With rev-vdW-DF2, we obtain for a (010) film of Mo3Ti (around 9 Å thick, {110} surface in the parent cubic setting) a calculated electronic band gap of 0.00 eV. With r²SCAN+rVV10, we obtain for the neutral Si vacancy in Co4Zr3Ge2Si2 (#71) (pure-element reservoirs, 33-atom supercell) a formation enthalpy of 4.30 eV. With DFT-PBEsol, we obtain for a Nb-for-Zr substitution (site 1 of 2) in Co3ZrB2 (#166) (substituted fraction x = 1/6) a substitutional energy of 0.54 eV. Calculations on the (100) surface of HfMoO4 (Cmmm) (10.0 Å film) with HSE12 yield a largest atomic spin magnetic moment of 1.566 μB. With DFT (r2SCAN), we obtain for the (11-20) surface of ZnHgCdTe3 (#156) (6.7 Å thin film) a mean distance to the closest neighbouring atom of 2.705 Å, a slab thickness d between the centres of the outermost atoms of 5.107 Å and a shortest interatomic contact of 2.590 Å. Calculations on Be8Se7O (#156) with DFT (r2SCAN) yield a mean atomic volume of 15.7 Å^3/atom. With hybrid DFT (HSE06), we obtain for a Cl-for-S substitution in ZnHg2CdS4 (#121) (substituted fraction x = 1/16) a calculated largest energy gap near the Fermi level of 1.283 eV and a calculated energy separation between the highest filled and lowest empty states of 0.000 eV. Calculations on the (11-20) surface of Hf2ZrC2N (P3m1) (6.5 Å film) with hybrid DFT (HSE06) yield a calculated electronic band gap of 0.00 eV. With DFT (LDA), we obtain for the (11-20) surface of wurtzite gallium phosphide (5.7 Å thin film) an IP of 5.73 eV. Experimentally, GaP (F-43m) has an ionisation energy of 5.83 eV (photothreshold). Calculations on ZnPbTe2 (#156) with PET-OMAD-S+D3(BJ) (machine-learned potential) yield a G_Hill of 12.48 GPa, a Hill-averaged Young's modulus of 33.12 GPa, a C11 of 59.95 GPa, a C12 of 28.46 GPa, a C13 of 18.44 GPa and a C33 of 43.49 GPa. With MS-B86bl, we obtain for a Sc-for-Mo substitution in δ1-molybdenum mononitride (doped with 5.56% scandium) a N(E) within ~0.4 eV of E_F of 0.516 states/eV per atom. Calculations on InAl2N2As (Cm) with DFT (r2SCAN) yield a unit-cell parameter a of 13.01 Å, a b lattice parameter of 3.512 Å and a lattice parameter c of 8.523 Å. With DFT (LDA), we obtain for the (110) surface of ordered Si0.5Sn0.5 (#199) (10.1-Å-thick slab passivated with hydrogen) an E_vac − E_CBM of 4.39 eV. With SG4, we obtain for NiRh2ScB (#123) a N(E) within ~0.4 eV of E_F of 0.183 states/eV per atom. Calculations on ZrClBr2 (#63) with r²SCAN+rVV10 (remark: doubtful: it includes the strain energy of another functional's geometry) yield a formation energy of -1.91 eV per atom. Calculations on the neutral Te vacancy (site 2 of 6) in a sheet of Ga2InTe3 (pure-element reservoirs, 36-atom supercell) with DFT (r2SCAN) yield a formation enthalpy of 2.55 eV.